DFT results

| Compound | Symmetry | System | Functional | Result |
|---|---|---|---|---|
| Mg3BiSb | C2/m | - | PBEsol | polycrystalline shear wave velocity 1.871 km s⁻¹; Debye temperature Θ_D from the average sound velocity 208.7 K |
| CaSnF6 | Fm-3m | - | PBEsol | lowest optical phonon frequency at Γ (imaginary shown as negative) -28.48 1/cm |
| Y2C | R-3m | under biaxial strain of +3% in the (0001) plane | r2SCAN | electronic density of states near the Fermi level (within about 0.2 eV) 0.794 states/eV per atom; mean Fermi velocity ⟨v_F⟩ 1.955 10⁵ m/s; direction-averaged ω_p 1.772 eV; ħω_p,ab 2.041 eV; ħω_p,c 1.044 eV; orientation-averaged ρλ product 28.23 10⁻¹⁶ Ω m² |
| ZrAg | P4/nmm | cell parameters taken from TiAg | PBEsol | phonon contribution to the basal-plane electrical resistivity at 300 K 12.70 μΩ cm; electronic mean free path ℓ at 300 K 10.39 nm |